RuAl(110) (clean surface), surface Ru atom (bonded to H, 6 Al and 4 Ru, and to C and Pt of the adsorbate; 0.2 Å above the adsorbate-free surface's top heavy atom) beside reacted Pt(MeCp)Me3 (split into C8H12Pt (on Al and Ru), CH3 (on Al and Ru) and H (on Ru)), surface coverage 1.00 nm⁻²
functional: r2SCAN+rVV10
remark: other products may be lower
bond length Ru-H: 1.79 Å
shortest bond length Ru-Al: 2.59 Å
longest bond length Ru-Al: 2.77 Å
shortest bond length Ru-Ru: 3.03 Å
longest bond length Ru-Ru: 3.16 Å
bond length Ru-C (to the adsorbate): 2.09 Å

4H-SiC (space group #186), Pt atom occupying a Si lattice site, site 2b, first coordination shell 4 × C, average site–C distance 1.89 Å
functional: r2SCAN with HSE06 band edges
remark: spin-orbit coupling matters here, and is left out; less sure for a partly filled d or f shell; the host's gap may be too narrow
transition level above valence band (-1/-2): 2.83 eV
transition level below conduction band (-1/-2): 0.31 eV

adsorbate-free Cu (111) facet, F atom (in F3S, which has no bond to the surface; bonded to S; one of 3 alike) of reacted SF6 (split into F3S (with no bond to the surface) and 3 × F (on Cu)), surface coverage 1.14 nm⁻²
functional: r2SCAN on r2SCAN+rVV10 geometries
remark: other products may be lower
Bader charge of F (ground state): -0.66 e

the aqueous reaction H2O + Sb(OH)2(OSb(OH)2) → Sb(OH)3 + Sb(OH)3, undissociated molecules at 1 mol/L in pure water, no explicit solvent
functional: PBE0-D3(BJ)/SMD//B3LYP-D4
remark: checked against only a few measurements
Gibbs energy of reaction at 25 °C: -2.1 kJ/mol

gaseous AsEt
functional: PBE0-D3(BJ)
As-C distance (centre to ligand): 1.969 Å
intrinsic atomic orbital charge on the central As: 0.13 e
Bader charge on the central As: 0.26 e

amorphous SiO2 with 4.1 OH per nm², MoCl5 adsorbed on a full inhibitor layer of (tert-butyl)(dimethylamino)dimethylsilane (bound by SiMe2(tBu)(NMe2) + H* → SiC6H15* + C2H7N; 2.1 per nm²), less one molecule per cell,, 1.45 nm² cell, gas at 10 Pa
functional: transition-state theory on HSE06-D3(BJ)//r2SCAN+rVV10
remark: not checked against measurements; one patch of a glass that a learned potential made; the slab has a lower form; with estimated vibrations
log10 of the equilibrium fractional coverage by the intact molecule, ignoring reactions (400 °C): -7.2

amorphous phase of In-Ga-Zn-O with 1:3:6 cation stoichiometry, Zn atom (neighbours O at 1.92, 1.96, 1.97 and 1.98 Å; nearest metal Zn at 2.97 Å; 4.26 Å from the defect) at interstitial H (charge 0; as H on metal; nearest metals Ga at 1.8 Å, Ga at 2.5 Å, Zn at 2.7 Å, Zn at 3.1 Å and Zn at 3.3 Å)
functional: r2SCAN meta-GGA
remark: a learned potential made the glass; this form is never the stable one in HSE06
net s spin on the atom (in its PAW sphere): -0.002 electrons
net p spin on the atom (in its PAW sphere): 0.004 electrons
net d spin on the atom (in its PAW sphere): 0.019 electrons

gas-phase reaction MoCp2Cl2 → MoCpCl2 + Cp
functional: a collision-limit estimate on r2SCAN-D4//PBE0-D3(BJ) with Lindemann falloff
remark: not checked against measurements; the products need a change of spin
log10 of an upper bound on the rate constant in s⁻¹ (300 °C, in 100 Pa of N2): 1.2

gaseous GaMe2(NHtBu), name: (tert-butylamido)dimethylgallium
functional: PBE0-D3(BJ)//ωB97X-D3(BJ)
remark: not checked against measurements
adiabatic ionization energy: 7.48 eV

layered hexagonal GaN doped with 16.7 cat% B, held flat, 0% biaxial strain relative to the wurtzite phase's (0001) plane, one Ga40B8N48 SQS cell
functional: DFT-LDA
remark: not checked against measurements
energy relative to the wurtzite film: 436.6 meV per formula unit

h-BN (space group P63/mmc), C on B's site, at the measured lattice, charge +1, D3h symmetry
functional: HSE06 hybrid DFT
mean distance from C to 3 N neighbours (for the defect's C): 1.368 Å

Rh (space group #225), Cu at a substitutional site
functional: r2SCAN meta-GGA
relaxation volume (216-site supercell): -1.6 Å³
distance from the defect atom to the nearest Rh atom: 2.68 Å
Bader charge of the Cu defect atom: 0.24 e